DFT results

Sc₈Si₄Te₃Se [R-3m]
functional: HSE06
remark: doubtful: it includes the strain energy of another functional's geometry
Sc₂SiTe–Sc₂SiSe mixing energy (R-3m endmembers as reference): 12.39 meV per atom